DFT results

Q: What does HSE12s give for Pd2PtMg (space group #123) (+2% (001) biaxial strain)?
A: The computed band-gap energy is 0.00 eV.

Q: What does DFT-HSE06 give for LaTaSi (space group P4/nmm)?
A: The computed band-gap energy is 0.00 eV.

Task: estimate the DFT-HSE06 result for PbBaS2 (space group #6).
Answer: computed band-gap energy 1.82 eV

Q: What does GW (G₀W₀@r2SCAN) give for ordered Ge0.5Si0.5C (space group #115) (external pressure of 2 GPa)?
A: The computed band-gap energy is 2.40 eV.